Calculated properties

ThReB [P-6m2, #187] was studied in r²SCAN+rVV10, where its density equals 13.32 g/cc, its E_hull (compound itself excluded from the hull) equals 204 meV/atom, its atomisation energy per atom equals 7.02 eV/atom and its DOS at E_F equals 0.25 per eV per atom.
HfNi4As2 [P4_2/mnm, #136] was studied in r²SCAN+rVV10, where its current spin polarization (I_maj − I_min)/(I_maj + I_min) equals 0.0 %, its rms group velocity of electrons at the Fermi energy equals 2.57 10⁵ m/s, its smallest principal plasma frequency equals 3.11 eV, its ρ_0λ equals 12.2 10⁻¹⁶ Ω m², its product of bulk resistivity and mean free path along the most favourable axis equals 9.3 10⁻¹⁶ Ω m² and its resistivity times electron mean free path along the axis where the product is largest equals 14.5 10⁻¹⁶ Ω m².
LiCaFeAs2 [P21/c] was studied in DFT (r2SCAN), where its electron density-of-states effective mass equals 1.19 m₀, its effective electron mass m_n* in the direction of lowest mass equals 0.84 m₀, its electron effective mass in the heaviest direction equals 2.30 m₀, its interband spacing to the next-higher band at the electron band edge equals 0.09 eV, its DOS effective mass m_d* for holes equals 0.82 m₀ and its smallest principal effective mass of holes equals 0.39 m₀.
Tb2GeTe [R-3m] was studied in r²SCAN+rVV10, where its volume equals 27.5 Å3/atom.
Within DFT (PBEsol), AcF3 [Pmmn, #59] is found to have a calculated bandgap energy of 7.32 eV.
α-Al2O3 [R-3c, #167] was studied in an optimally tuned hybrid (PBE-based), where its calculated energy difference ΔE_g between the smallest direct and fundamental band gaps using the optimally tuned (OT) hybrid equals 0.00 eV, its SR exact-exchange weight from optimal tuning equals 35.6 % and its spread of the Wannier function used for tuning equals 0.83 Å².
Li2HgGeTe4 [Pm, #6] was studied in DFT (r2SCAN), where its magnetic moment per atom equals 0.00 μB/atom.
Within DFT (r2SCAN), LiBa2Fe2N3 [C2/c, #15] is found to have a volume of 17.2 Å3/atom.
Within r²SCAN+rVV10, In9Ta4F24 [P-3] (no spin) is found to have an E_f of -2.66 eV/atom.
YTiSi [P4/nmm] was studied in DFT (r2SCAN), where its E_f equals -0.74 eV/atom.
Within hybrid DFT (HSE06), HgCd2Br6 [P-31m, #162] is found to have a calculated bandgap energy of 3.14 eV.
Within DFT (r2SCAN), DyCd2In [P4/mmm, #123] is found to have an E_f of -0.40 eV/atom.
PdCuH [P4/mmm] was studied in linear response in r²SCAN, where its electron-phonon mass enhancement parameter λ equals 0.41.
Within r²SCAN+rVV10, Rb2SnCl4 [C2/m, #12] is found to have an E_f of -1.83 eV/atom.
Within DFT (r2SCAN), Cs4ThO4 [P4_2/nmc, #137] is found to have a magnetic moment per atom of 0.00 μB/atom.
Within r²SCAN, for the best-conducting or the mean polarisation, LiMoO3 [R3c, #161] is found to have a lowest plasmon energy (best-conducting or mean polarization) of 2.23 eV.